{"compound": "Mg2Al4ZrSiN8", "space_group": "P1, no. 1", "method": "r2SCAN meta-GGA", "ρ_calc [g cm⁻³]": 3.57}